Computed values

Formula; Case; Functional; Remark; Ground-state partial charge on Ir from Bader analysis [e]; QTAIM charge of Ir in the presence of the core hole, including the hole's charge [e]
clean Ir(111); "surface Ir atom (bonded to 9 Ir, and to O of the adsorbate; 0.1 Å above the adsorbate-free surface's top heavy atom) beside intact adsorbed MoO2Cl2, 0.98 nm⁻² coverage"; r2SCAN on r2SCAN+rVV10 geometries; "partly dissociated, with a bond stretched by over 18%; at best metastable, as a reacted form is lower"; 0.18; 0.02